r²SCAN predicts that the (211) surface of USb (space group Pm-3m) has a WF of 3.83 eV.